First-principles data

Calculations on C on O's site in α-quartz SiO2 [P3221] (in its lowest form at each charge) with DD-r2SCAN (remark: not checked against measurements) yield a transition level above valence band (0/-1) of 7.03 eV, a pressure coefficient of the transition level's height above the valence band (0/-1) of -10 meV/GPa and a pressure coefficient of the transition level's depth below the conduction band (0/-1) of 139 meV/GPa.
Calculations on the reaction GaMe3 → GaMe2* + Me* (dissociative adsorption) on bare Si(100), with buckled dimers (p(2×2)) (1.18 nm² cell) with HSE06-D3(BJ)//r2SCAN+rVV10 (remark: its k-points omit Γ, so the gap may be too wide) yield a calculated gap of the thin slab with its surface states (before the step) of 0.80 eV, a highest occupied level of the slab (before the step, relative to vacuum) of -5.50 eV, a lowest unoccupied level of the slab (before the step, relative to vacuum) of -4.70 eV and a calculated gap of the thin slab with its surface states (with the products adsorbed) of 1.02 eV.
Calculations on an In atom (bonded to 5 O; to 6 O without the defect; 2.64 Å from the defect) at an O vacancy (charge +2; the missing O was bonded to 2 In, 1 Ga and 1 Zn; nearest metals Ga at 2.2 Å, In at 2.3 Å, In at 2.6 Å, Zn at 3.7 Å and Zn at 3.7 Å) in underdense amorphous InGaZnO₄ of density 5.53 g/cm³ with r2SCAN (remark: not checked against measurements; a learned potential made the glass; includes a lasting rearrangement of the glass; without the cell's charged background, about 0.2 eV higher per unit of positive charge; with the core hole its sign may differ) yield an initial-state In 1s binding-energy shift (relative to its element's mean in the defect-free film) of -0.07 eV and an initial-state In 1s binding-energy shift (relative to the same atom without the defect) of 0.15 eV.
With r2SCAN + T-matrix and Boltzmann transport, we obtain for the Zr_Si defect in beta-Si₃N₄ (neutral, 1e20 defects/cm³, averaged over directions) (remark: this method missed its lab check; may not be converged in the phonon mesh; this method makes the pure crystal's conductivity far too high) a lattice thermal conductivity at 300 K (with only the defect's mass change) of 103 W/(m K) and a lattice thermal conductivity at 300 K (with only the defect's force-constant change) of 92.7 W/(m K).